Computed values

Within DFT (r2SCAN), an In atom (bonded to 5 O; 3.67 Å from the defect) at interstitial H (charge -1; as H on metal; nearest metals Ga at 1.6 Å, Ga at 1.8 Å, Ga at 2.6 Å, Zn at 2.7 Å and Zn at 3.4 Å) in low-density amorphous InGaZnO₄ (5.24 g/cm³) (remark: not checked against measurements; a learned potential made the glass; usually not the lowest form at this charge; without the cell's charged background, about 0.2 eV higher per unit of positive charge; with the core hole its sign may differ) is found to have an initial-state In 1s binding-energy shift (relative to its element's mean in the defect-free film) of -0.20 eV and an initial-state In 1s binding-energy shift (relative to the same atom without the defect) of -0.16 eV.